Computed values

Formula	Space group	Functional	Remark	Energy relative to the I-42d order [meV/atom]
ordered AlP$_{0.5}$As$_{0.5}$	R3m, no. 160	optB86b-vdW	doubtful: it includes the strain energy of another functional's geometry	5.687